Calculated properties

1. chalcopyrite CuInS2 (I-42d), +3% biaxial strain in the (001) plane, other dimensions held: GGA-PBEsol lowest optical-branch frequency at the BZ center (negative for an imaginary mode) 74.96 1/cm
2. Sb2SSeTe (P21/m): r2SCAN+D3(BJ) a-axis lattice constant 7.105 angstrom, b-axis lattice constant 4.073 angstrom, length of lattice vector c 10.33 angstrom, calculated density 5.539 g/cc, average distance from each atom to its closest neighbor 2.712 angstrom, interaxial angle β in the conventional cell 104.7 deg